First-principles data

r2SCAN+rVV10 gives GaGeS3 (C2/m, no. 12) a heat of formation of -0.48 eV/atom.
r2SCAN+rVV10 predicts that C11H10Cl2N4OZn (Fdd2, no. 43) has an average Bader charge of Zn of 1.19 e, an average Bader charge of C of 0.45 e, an average Bader charge of O of -1.26 e, an average Bader charge of N of -1.34 e, an average Bader charge of H of 0.18 e and an average Bader charge of Cl of -0.69 e.
r2SCAN+U gives Bi2NiTiO6 (P21/c, no. 14) an elastic stiffness constant C11 of 266 GPa, an elastic stiffness constant C12 of 135 GPa, an elastic stiffness constant C13 of 130 GPa, an elastic stiffness constant C22 of 239 GPa, an elastic stiffness constant C23 of 128 GPa and an elastic stiffness constant C33 of 268 GPa.
r2SCAN+rVV10 predicts that Pd3AuBi6Sb2 (R-3, no. 148) has a reflectivity for light of wavelength 450 nm of 67 %, a reflectivity for light of wavelength 550 nm of 67 %, a reflectivity for light of wavelength 633 nm of 65 % and a reflectivity for light of wavelength 650 nm of 65 %.
HSE06 hybrid DFT predicts that Li4Th3Si4 (Immm, no. 71) has a computed energy gap of 0.00 eV.
r2SCAN+rVV10 gives FrCeZnTe3 (Cmcm, no. 63) a heat of formation of -1.29 eV/atom.
r2SCAN+rVV10 predicts that La4Ir2Se (R-3m, no. 166) has an average interband ε₂ between 800 and 2500 nm of 32.
r2SCAN meta-GGA gives Ba2MgPd3Sn4 (P-4m2, no. 115) an elastic stiffness constant C11 of 107 GPa, an elastic stiffness constant C12 of 31.5 GPa, an elastic stiffness constant C13 of 55.7 GPa, an elastic stiffness constant C33 of 88.9 GPa, an elastic stiffness constant C44 of 27.5 GPa and an elastic stiffness constant C66 of 21.3 GPa.